DFT results

compound  symmetry  case  functional  remark  peak emission energy E_em for hole capture at charge -1 (if radiative) [eV]
cubic BAs  -  manganese dopant on a boron site  r2SCAN with HSE06 band edges  such peaks were too low in GaN; this method missed its lab check on levels  0.86
Zn4SeS3  P-43m  platinum dopant on a zinc site, chemically ordered alloy  r2SCAN with HSE06 band edges  such peaks were too low in GaN  1.28